Simulation summary

* AuPO4 (C2/c), electrons: r2SCAN with spin–orbit coupling (remark: The electrons are so heavy that they may hop rather than move in bands, which the calculation assumes) (PF/τ)_max (300 K) 11 ×10¹⁰ W/(m K² s), (PF/τ)_max (600 K) 17 ×10¹⁰ W/(m K² s), (PF/τ)_max (900 K) 18 ×10¹⁰ W/(m K² s)